Simulation summary

| Compound | Symmetry | Method | Result |
|---|---|---|---|
| monoclinic double perovskite Sr2YNbO6 | - | r2SCAN with independent particles and HSE06's gap | Abbe value 31.8; spread in the absorption edge across light polarizations 0.03 eV; electronic contribution to the relative permittivity at the independent-particle level 4.02; theoretical maximum solar cell efficiency for a film 500 nm thick 0.0 %; optical absorption coefficient α at 589 nm 0.00 per μm |
| RbInW2O8 | P-3m1 | r2SCAN with independent particles and HSE06's gap | Abbe value 42.0; spread in the absorption edge across light polarizations 0.03 eV; electronic contribution to the relative permittivity at the independent-particle level 2.91; theoretical maximum solar cell efficiency for a film 500 nm thick 0.0 %; optical absorption coefficient α at 589 nm 0.00 per μm |
| O6 Sc2 W1 | P42/mnm | r2SCAN with independent particles and HSE06's gap | Abbe value 22.3; spread in the absorption edge across light polarizations 0.01 eV; electronic contribution to the relative permittivity at the independent-particle level 4.83; theoretical maximum solar cell efficiency for a film 500 nm thick 0.0 %; optical absorption coefficient α at 589 nm 0.00 per μm |
| B4C | Cm | r2SCAN+rVV10 with independent particles and HSE06's gap | Abbe value 27.2; spread in the absorption edge across light polarizations 0.14 eV; electronic contribution to the relative permittivity at the independent-particle level 6.67; theoretical maximum solar cell efficiency for a film 500 nm thick 0.0 %; optical absorption coefficient α at 589 nm 0.00 per μm |
| CdBeSe2 | Pna21 | an independent-particle absorption spectrum (r2SCAN, shifted to HSE06's gap) | Abbe value 12.5; long-wavelength birefringence in the independent-particle approximation 0.055; spread in the absorption edge across light polarizations 0.11 eV; n(0) (IPA) 2.43; electronic contribution to the relative permittivity at the independent-particle level 5.93; theoretical absorption onset offset E_onset − Eg 0.07 eV |
| Ge1 K1 S4 Y1 | P21 | r2SCAN with independent particles and HSE06's gap | Abbe value 18.1; spread in the absorption edge across light polarizations 0.27 eV; electronic contribution to the relative permittivity at the independent-particle level 4.71; theoretical maximum solar cell efficiency for a film 500 nm thick 0.6 %; optical absorption coefficient α at 589 nm 0.00 per μm |
| O5 Pd1 Se2 | C2/c | r2SCAN with independent particles and HSE06's gap | Abbe value 23.5; spread in the absorption edge across light polarizations 0.15 eV; electronic contribution to the relative permittivity at the independent-particle level 4.13; theoretical maximum solar cell efficiency for a film 500 nm thick 1.2 %; optical absorption coefficient α at 589 nm 0.00 per μm |
| chalcopyrite CuAlS2 | I-42d | r2SCAN+rVV10 with independent particles and HSE06's gap | Abbe value 17.5; spread in the absorption edge across light polarizations 0.16 eV; electronic contribution to the relative permittivity at the independent-particle level 5.66; theoretical maximum solar cell efficiency for a film 500 nm thick 1.8 %; optical absorption coefficient α at 589 nm 0.00 per μm |
| InAlN2 | Pna21 | r2SCAN+rVV10 with independent particles and HSE06's gap | Abbe value 13.3; spread in the absorption edge across light polarizations 0.03 eV; electronic contribution to the relative permittivity at the independent-particle level 5.09; optical absorption coefficient α at 589 nm 0.00 per μm |
| ordered In0.75Al1.25O3 | Ia-3d | r2SCAN with independent particles and HSE06's gap | Abbe value 43.4; spread in the absorption edge across light polarizations 0.00 eV; electronic contribution to the relative permittivity at the independent-particle level 3.40; theoretical maximum solar cell efficiency for a film 500 nm thick 0.0 %; optical absorption coefficient α at 589 nm 0.00 per μm |
| Al1 In1 S2 Se1 | P61 | r2SCAN+rVV10 with independent particles and HSE06's gap | Abbe value 12.6; spread in the absorption edge across light polarizations 0.20 eV; electronic contribution to the relative permittivity at the independent-particle level 5.69; optical absorption coefficient α at 589 nm 0.00 per μm |
| O4 S3 Y4 | Amm2 | r2SCAN with independent particles and HSE06's gap | Abbe value 15.7; spread in the absorption edge across light polarizations 0.62 eV; electronic contribution to the relative permittivity at the independent-particle level 5.25; theoretical maximum solar cell efficiency for a film 500 nm thick 0.3 %; optical absorption coefficient α at 589 nm 0.00 per μm |
| Cd4BeS5 | I-4 | r2SCAN with independent particles and G0W0's gap | Abbe value 14.8; spread in the absorption edge across light polarizations 0.02 eV; electronic contribution to the relative permittivity at the independent-particle level 5.09; optical absorption coefficient α at 589 nm 0.00 per μm |
| LaSc(BO3)2 | R-3 | r2SCAN with independent particles and HSE06's gap | Abbe value 53.2; spread in the absorption edge across light polarizations 0.06 eV; electronic contribution to the relative permittivity at the independent-particle level 3.22; theoretical maximum solar cell efficiency for a film 500 nm thick 0.0 %; optical absorption coefficient α at 589 nm 0.00 per μm |
| ordered Sc0.5In0.5N | Pna21 | r2SCAN with independent particles and HSE06's gap | Abbe value 17.3; spread in the absorption edge across light polarizations 0.22 eV; electronic contribution to the relative permittivity at the independent-particle level 5.66; theoretical maximum solar cell efficiency for a film 500 nm thick 1.0 %; optical absorption coefficient α at 589 nm 0.00 per μm |
| F6 O4 Pb1 Zr3 | Fm-3m | r2SCAN with independent particles and HSE06's gap | Abbe value 40.9; spread in the absorption edge across light polarizations 0.00 eV; electronic contribution to the relative permittivity at the independent-particle level 3.84; theoretical maximum solar cell efficiency for a film 500 nm thick 0.0 %; optical absorption coefficient α at 589 nm 0.00 per μm |